surface reaction CH₃CH₂CHC_ads → CH₃CHCHC_ads + H_ads on NiSi(111), Ni/Si termination
functional: harmonic transition-state theory on RPBE//rev-vdW-DF2
log₁₀ of the forward rate constant kf (s⁻¹) at 200 °C: 1.5
log₁₀ of the forward rate constant kf (s⁻¹) at 300 °C: 3.6
log₁₀ of the forward rate constant kf (s⁻¹) at 400 °C: 5.0
log10 kb (s⁻¹ per site, unit coverages) at 300 °C: 4.5

reaction RuO(EtCp)* → RuO* + (EtCp)* on Ru(0001)
functional: harmonic transition-state theory on optB88-vdW//rev-vdW-DF2
remark: the same calculation in rev-vdW-DF2 missed its lab check on barriers; DFT didn't follow the whole path
log₁₀ of the forward rate constant kf (s⁻¹) at 200 °C: -0.2
log₁₀ of the forward rate constant kf (s⁻¹) at 300 °C: 2.0
log₁₀ of the forward rate constant kf (s⁻¹) at 400 °C: 3.6
log10 kb (s⁻¹ per site, unit coverages) at 300 °C: 1.5

reaction CF3C(O)2CHC(CF3)O* → hfac* + O* on Rh(211), hfac: hexafluoroacetylacetonate
functional: harmonic transition-state theory on optB88-vdW//rev-vdW-DF2
remark: the same calculation in rev-vdW-DF2 missed its lab check on barriers
log₁₀ of the forward rate constant kf (s⁻¹) at 200 °C: 10.3
log₁₀ of the forward rate constant kf (s⁻¹) at 300 °C: 11.0
log₁₀ of the forward rate constant kf (s⁻¹) at 400 °C: 11.4
log10 kb (s⁻¹ per site, unit coverages) at 300 °C: 2.4

the reaction IrHCl2* + H* → IrCl2* + H2* on Ir(111)
functional: harmonic transition-state theory on rev-vdW-DF2
remark: this method missed its lab check on barriers; only an estimate, as no saddle converged
common logarithm of the rate constant of the forward reaction in s⁻¹ per site, at 200 °C and unit coverages: 0.8
common logarithm of the rate constant of the forward reaction in s⁻¹ per site, at 300 °C and unit coverages: 3.4
common logarithm of the rate constant of the forward reaction in s⁻¹ per site, at 400 °C and unit coverages: 5.3

decomposition of H₂O* into OH* and H* over Si/Ti-terminated TiSi₂(131) in the C54 phase (lattice constants ordered a < b < c)
functional: harmonic transition-state theory on optB88-vdW//rev-vdW-DF2
remark: the same calculation in rev-vdW-DF2 missed its lab check on barriers
log₁₀ of the forward rate constant kf (s⁻¹) at 200 °C: 9.2
log₁₀ of the forward rate constant kf (s⁻¹) at 300 °C: 9.7
log₁₀ of the forward rate constant kf (s⁻¹) at 400 °C: 10.1
log10 kb (s⁻¹ per site, unit coverages) at 300 °C: 2.3
log10 of the fraction of gas-phase collisions with the surface that lead to reaction at 300 °C: 0.0

Al(CH₃)₃* → Al(CH₃)₂* + CH₃* on Ru-precovered, Al-terminated RuAl(100) (22.3 Ru/nm²), surface cell area 1.07 nm²
functional: harmonic transition-state theory on r²SCAN+rVV10//rev-vdW-DF2
remark: the same calculation in rev-vdW-DF2 missed its lab check on clean surfaces' barriers; the program warned about an electronic state; an adsorbed state may be short-lived; it may split as it lands; the layer is metastable; no saddle was found on the path; may be too fast, as any rise to the separated fragments isn't counted
log₁₀ of the forward rate constant kf (s⁻¹) at 200 °C: 13.0
log₁₀ of the forward rate constant kf (s⁻¹) at 300 °C: 13.1
log₁₀ of the forward rate constant kf (s⁻¹) at 400 °C: 13.1

SiH₂I* ⟶ SiH₂* + I* at the Si-terminated (011) facet of IrSi (lattice constants b < a < c)
functional: harmonic transition-state theory on r²SCAN+rVV10//rev-vdW-DF2
remark: the same calculation in rev-vdW-DF2 missed its lab check on barriers
log₁₀ of the forward rate constant kf (s⁻¹) at 200 °C: 11.3
log₁₀ of the forward rate constant kf (s⁻¹) at 300 °C: 11.5
log₁₀ of the forward rate constant kf (s⁻¹) at 400 °C: 11.7
log10 kb (s⁻¹ per site, unit coverages) at 300 °C: 9.4

surface reaction AlH₂F_ads → AlH₂_ads + F_ads on CoAl(110), Al/Co termination
functional: harmonic transition-state theory on RPBE//rev-vdW-DF2
log₁₀ of the forward rate constant kf (s⁻¹) at 200 °C: -3.7
log₁₀ of the forward rate constant kf (s⁻¹) at 300 °C: -1.0
log₁₀ of the forward rate constant kf (s⁻¹) at 400 °C: 1.0
log10 kb (s⁻¹ per site, unit coverages) at 300 °C: 12.4
log10 of the fraction of gas-phase collisions with the surface that lead to reaction at 300 °C: 0.0